DFT results

- CsGdMo₂O₈ in P2/c, at a temperature of 300 K: r2SCAN meta-GGA frequency at 50% cumulative lattice thermal conductivity 63 cm-1, frequency at 90% cumulative lattice thermal conductivity 402 cm-1
- Cs₂SnGe₃O₉ in P6₃/m, at a temperature of 600 K: r2SCAN meta-GGA frequency at 50% cumulative lattice thermal conductivity 38 cm-1, frequency at 90% cumulative lattice thermal conductivity 236 cm-1
- Cu₂GeS₃ in Imm2, at a temperature of 300 K: r2SCAN meta-GGA frequency at 50% cumulative lattice thermal conductivity 40 cm-1, frequency at 90% cumulative lattice thermal conductivity 79 cm-1
- tetragonal CeVO₄ in I4₁/amd, at a temperature of 300 K: r2SCAN+U frequency at 50% cumulative lattice thermal conductivity 61 cm-1, frequency at 90% cumulative lattice thermal conductivity 162 cm-1
- YP₅ in P2₁/m, at a temperature of 300 K: r2SCAN meta-GGA frequency at 50% cumulative lattice thermal conductivity 70 cm-1, frequency at 90% cumulative lattice thermal conductivity 153 cm-1
- Cu2MgSiSe3S in Cm, at 600 K: r2SCAN meta-GGA frequency at 50% cumulative lattice thermal conductivity 31 cm-1, frequency at 90% cumulative lattice thermal conductivity 72 cm-1
- Rb₂Tl₂PdO₆ in C2/m, at a temperature of 600 K: r2SCAN meta-GGA frequency at 50% cumulative lattice thermal conductivity 43 cm-1, frequency at 90% cumulative lattice thermal conductivity 148 cm-1
- Ti3O3N2 in Cmc21, at 600 K: r2SCAN meta-GGA frequency at 50% cumulative lattice thermal conductivity 77 cm-1, frequency at 90% cumulative lattice thermal conductivity 299 cm-1
- Sr3TaP3O in Pnma, at 600 K: r2SCAN+rVV10 frequency at 50% cumulative lattice thermal conductivity 39 cm-1, frequency at 90% cumulative lattice thermal conductivity 77 cm-1
- K₃Y₂ScS₆ in C2/m, at a temperature of 300 K: r2SCAN+rVV10 frequency at 50% cumulative lattice thermal conductivity 65 cm-1, frequency at 90% cumulative lattice thermal conductivity 145 cm-1
- Bi₂NiO₆ in P4₂/mnm, at a temperature of 600 K: r2SCAN+U frequency at 50% cumulative lattice thermal conductivity 63 cm-1, frequency at 90% cumulative lattice thermal conductivity 160 cm-1
- Pr₂O₂S in P-3m1, at a temperature of 600 K: r2SCAN meta-GGA frequency at 50% cumulative lattice thermal conductivity 65 cm-1, frequency at 90% cumulative lattice thermal conductivity 141 cm-1
- La₂MnCuAs₂O₂ in P-4m2, at a temperature of 600 K: r2SCAN meta-GGA frequency at 50% cumulative lattice thermal conductivity 59 cm-1, frequency at 90% cumulative lattice thermal conductivity 350 cm-1
- rhombohedral Al4C3 in R-3m, at 300 K: r2SCAN meta-GGA frequency at 50% cumulative lattice thermal conductivity 155 cm-1, frequency at 90% cumulative lattice thermal conductivity 374 cm-1
- MgInCrO₄ in P4₁22, at a temperature of 300 K: r2SCAN+U frequency at 50% cumulative lattice thermal conductivity 71 cm-1, frequency at 90% cumulative lattice thermal conductivity 195 cm-1
- Gd₃AuO₆ in P-1, at a temperature of 300 K: r2SCAN meta-GGA frequency at 50% cumulative lattice thermal conductivity 44 cm-1, frequency at 90% cumulative lattice thermal conductivity 143 cm-1
- Mn₂CoSn in Imm2, at a temperature of 600 K: r2SCAN meta-GGA frequency at 50% cumulative lattice thermal conductivity 74 cm-1, frequency at 90% cumulative lattice thermal conductivity 159 cm-1
- RbLuO₂ in R-3m, at a temperature of 600 K: r2SCAN meta-GGA frequency at 50% cumulative lattice thermal conductivity 83 cm-1, frequency at 90% cumulative lattice thermal conductivity 160 cm-1
- RbLiHfS₃ in Cmcm, at a temperature of 600 K: r2SCAN meta-GGA frequency at 50% cumulative lattice thermal conductivity 44 cm-1, frequency at 90% cumulative lattice thermal conductivity 175 cm-1
- Al₂BiAs in I-42d, at a temperature of 600 K: r2SCAN+rVV10 frequency at 50% cumulative lattice thermal conductivity 34 cm-1, frequency at 90% cumulative lattice thermal conductivity 77 cm-1
- NaPdPS₄ in I4/mcm, at a temperature of 300 K: r2SCAN meta-GGA frequency at 50% cumulative lattice thermal conductivity 55 cm-1, frequency at 90% cumulative lattice thermal conductivity 254 cm-1
- Ba₃Sc₂O₅S in P4/mmm, at a temperature of 300 K: r2SCAN meta-GGA frequency at 50% cumulative lattice thermal conductivity 76 cm-1, frequency at 90% cumulative lattice thermal conductivity 336 cm-1
- CaLaCrTiO6 in Pc, at 300 K: r2SCAN+U frequency at 50% cumulative lattice thermal conductivity 63 cm-1, frequency at 90% cumulative lattice thermal conductivity 277 cm-1
- ZnMnF6 in R-3, at 300 K: r2SCAN+U frequency at 50% cumulative lattice thermal conductivity 61 cm-1, frequency at 90% cumulative lattice thermal conductivity 150 cm-1
- CsMnGa2(PO4)3·2H2O in C2/c, at 300 K: r2SCAN+U frequency at 50% cumulative lattice thermal conductivity 42 cm-1, frequency at 90% cumulative lattice thermal conductivity 197 cm-1
- CaTaSbO6 in P-31c, at 300 K: r2SCAN meta-GGA frequency at 50% cumulative lattice thermal conductivity 58 cm-1, frequency at 90% cumulative lattice thermal conductivity 172 cm-1
- Sm₃(BO₃)S₃ in P-1, at a temperature of 300 K: r2SCAN meta-GGA frequency at 50% cumulative lattice thermal conductivity 46 cm-1, frequency at 90% cumulative lattice thermal conductivity 115 cm-1
- cubic BAs in F-43m, at a temperature of 600 K: r2SCAN meta-GGA frequency at 50% cumulative lattice thermal conductivity 180 cm-1, frequency at 90% cumulative lattice thermal conductivity 250 cm-1
- SrAt₂ in P-3m1, at a temperature of 300 K: r2SCAN+rVV10 frequency at 50% cumulative lattice thermal conductivity 24 cm-1, frequency at 90% cumulative lattice thermal conductivity 60 cm-1
- Ba₃Sb₂O in Pbam, at a temperature of 300 K: r2SCAN+rVV10 frequency at 50% cumulative lattice thermal conductivity 32 cm-1, frequency at 90% cumulative lattice thermal conductivity 81 cm-1
- double perovskite Sr₂EuRuO₆, at a temperature of 600 K: r2SCAN meta-GGA frequency at 50% cumulative lattice thermal conductivity 56 cm-1, frequency at 90% cumulative lattice thermal conductivity 160 cm-1
- LaAgMo2O8 in I-4, at 600 K: r2SCAN meta-GGA frequency at 50% cumulative lattice thermal conductivity 47 cm-1, frequency at 90% cumulative lattice thermal conductivity 367 cm-1